crystal & space group & system & method & remark & result \\
\hline
RhCo$_{8}$ & I4/mmm, tetragonal & neutral vacant Co site ($\mathrm{Va_{Co}}$) (next to 11 Co and 1 Rh), periodic cell with 27 atoms & DFT-PBEsol & - & density of states within about 0.4 eV of the Fermi level 1.221 states/eV per atom; spin polarisation near the Fermi level -49.00 %; net spin moment of the cell 40.97 μB; largest spin moment on one atom 1.796 μB \\
Nb$_{5}$WC$_{3}$N$_{3}$ & P3m1, trigonal & - & mBEEF & - & density of states within about 0.4 eV of the Fermi level 0.365 states/eV per atom \\
Sc$_{6}$As$_{3}$SeS$_{2}$ & C2/m, monoclinic & neutral antisite Sc on the As sublattice ($\mathrm{Sc_{As}}$) (site 2 of 2), periodic cell with 36 atoms & DFT-PBEsol & - & density of states within about 0.4 eV of the Fermi level 0.502 states/eV per atom \\
Sc5ZrRh6 & Cmmm & - & DFT-PBEsol & - & density of states within about 0.4 eV of the Fermi level 0.515 states/eV per atom; shear modulus (Hill average) 54.43 GPa; Young's modulus (Hill average) 146.2 GPa; Poisson's ratio (Hill average) 0.343; longitudinal speed of sound in a polycrystal 5.382 km/s; transverse speed of sound in a polycrystal 2.629 km/s \\
ordered YTe$_{0.5}$Se$_{0.5}$ & R3m, rhombohedral & substitutional Br on the Se site ($\mathrm{Br_{Se}}$), 1 in every 7 substituted & DFT (LDA) & doubtful & density of states within about 0.4 eV of the Fermi level 0.481 states/eV per atom \\
hexagonal Mn$_{3}$Ge & P6$_{3}$/mmc, hexagonal & substitutional Be on the Ge site ($\mathrm{Be_{Ge}}$), 1 in every 6 substituted & DFT-r2SCAN & - & density of states within about 0.4 eV of the Fermi level 0.689 states/eV per atom; spin polarisation near the Fermi level -34.71 %; net spin moment of the cell 60.9 μB; largest spin moment on one atom 3.506 μB \\
SrPdSn3 & I4mm & - & r2SCAN+SOC & - & density of states within about 0.4 eV of the Fermi level 0.301 states/eV per atom \\
AuCuSi$_{2}$ & P2/m, monoclinic & neutral antisite Si on the Au sublattice ($\mathrm{Si_{Au}}$), periodic cell with 32 atoms & vdW-DF2 & - & density of states within about 0.4 eV of the Fermi level 0.236 states/eV per atom \\
Ag$_{2}$ZnGeTe$_{4}$ & I$\bar{4}$2m, tetragonal & - & rev-vdW-DF2 & - & density of states within about 0.4 eV of the Fermi level 0.228 states/eV per atom \\
BaSr2CaMg4Co4Ga8 & I4/mmm & - & DFT-HSE06 & - & density of states within about 0.4 eV of the Fermi level 0.422 states/eV per atom \\
Pd2InS3 & P-3m1 & P substituting for S, 1 in 18 & r2SCAN+SOC & - & density of states within about 0.4 eV of the Fermi level 0.364 states/eV per atom \\
MgSc$_{3}$Ru$_{2}$ & P4/mmm, tetragonal & - & DFT-r2SCAN & - & density of states within about 0.4 eV of the Fermi level 0.523 states/eV per atom \\
Y4Rh3Au & P4/mmm & neutral Y-on-Rh antisite (site 2 of 2), 32-atom cell & mTASK & - & density of states within about 0.4 eV of the Fermi level 0.510 states/eV per atom \\
ordered PtSe$_{1.6}$Te$_{0.4}$ & P3m1, trigonal & neutral vacant Pt site ($\mathrm{Va_{Pt}}$) (site 1 of 5), periodic cell with 45 atoms & rVV10 & - & density of states within about 0.4 eV of the Fermi level 0.387 states/eV per atom \\
SrCu$_{2}$O$_{3}$ & Cmmm, orthorhombic & substitutional Ce on the Sr site ($\mathrm{Ce_{Sr}}$), 1 in every 6 substituted & OFR2 & - & density of states within about 0.4 eV of the Fermi level 0.396 states/eV per atom \\
Hf$_{2}$Pd$_{9}$Sn & P4/mmm, tetragonal & neutral vacant Hf site ($\mathrm{Va_{Hf}}$), periodic cell with 24 atoms & DFT-PBEsol & - & density of states within about 0.4 eV of the Fermi level 0.614 states/eV per atom \\